Calculated properties

Formula & Symmetry & Theory & Formation energy from the elements [eV atom⁻¹] \\
\hline
Te2S3 & #1 & r2SCAN+rVV10 & 0.03 \\